InGeS₃ (P3̄1m) / Boltzmann equation in r2SCAN+rVV10 / ratio of coherence conductivity κc to total lattice thermal conductivity κL at 300 K (BTE with the r2SCAN functional) 3.06 % / ratio of maximum to minimum directional lattice thermal conductivity at 300 K from the Boltzmann transport equation with the r2SCAN functional 3.75 / smallest principal value of the lattice thermal conductivity tensor at 300 K from the Boltzmann transport equation with r²SCAN 1.91 W m-1 K-1 / average phonon broadening relative to mode frequency at 300 K from the BTE with the r2SCAN functional 2.05 % / mean phonon thermal conductivity κph at 300 K calculated using r2SCAN with van der Waals corrections 5.4 W m-1 K-1
MgHg2CdS4 (I-42m) / Boltzmann equation in r2SCAN / ratio of coherence conductivity κc to total lattice thermal conductivity κL at 300 K (BTE with the r2SCAN functional) 11.54 % / ratio of maximum to minimum directional lattice thermal conductivity at 300 K from the Boltzmann transport equation with the r2SCAN functional 1.81 / minimum over directions of the r2SCAN lattice thermal conductivity (LTC) at 300 K 0.69 W m-1 K-1 / average phonon broadening relative to mode frequency at 300 K from the BTE with the r2SCAN functional 3.45 % / Tr(κL)/3 at 300 K from DFT (r2SCAN) and the Boltzmann transport equation 1.06 W m-1 K-1
ordered AgGaTe₀.₅Se₁.₅ (C2) / Boltzmann equation in r2SCAN / ratio of coherence conductivity κc to total lattice thermal conductivity κL at 300 K (BTE with the r2SCAN functional) 13.91 % / ratio of maximum to minimum directional lattice thermal conductivity at 300 K from the Boltzmann transport equation with the r2SCAN functional 1.19 / smallest principal value of the lattice thermal conductivity tensor at 300 K from the Boltzmann transport equation with r²SCAN 0.75 W m-1 K-1 / average phonon broadening relative to mode frequency at 300 K from the BTE with the r2SCAN functional 4.89 % / mean phonon thermal conductivity at 300 K calculated with the r2SCAN functional 0.803 W m-1 K-1
NbSe₂Br₂ (P1̄) / Boltzmann equation in r2SCAN+rVV10 / ratio of coherence conductivity κc to total lattice thermal conductivity κL at 300 K (BTE with the r2SCAN functional) 1.92 % / ratio of maximum to minimum directional lattice thermal conductivity at 300 K from the Boltzmann transport equation with the r2SCAN functional 6.87 / smallest principal value of the lattice thermal conductivity tensor at 300 K from the Boltzmann transport equation with r²SCAN 0.89 W m-1 K-1 / average phonon broadening relative to mode frequency at 300 K from the BTE with the r2SCAN functional 1.47 % / Tr(κL)/3 at 300 K from DFT (r2SCAN) and the Boltzmann transport equation 3.62 W m-1 K-1